r2SCAN predicts that CoRu48W15 (Fmm2) has a G-modulus of 171 GPa and a Young's modulus E of 438 GPa. r2SCAN gives a dilute Sr solute in SrSc15Ge32 (Cm) a dopant solution energy of 0.19 eV, an E_sol(dopant) at the solubility limit of 1.91 eV, a ΔV per solute atom of 19.9 Å^3 and a dopant–vacancy binding energy of 0.49 eV. r2SCAN predicts that Y11AuF36 (P1) has a crystal density of 5.52 g/cm^3, an energy relative to competing phases of 62 meV/atom and a cohesion energy of 5.82 eV per atom. r2SCAN gives LaNiRhIn (Pmma) an E_f of -0.59 eV per atom.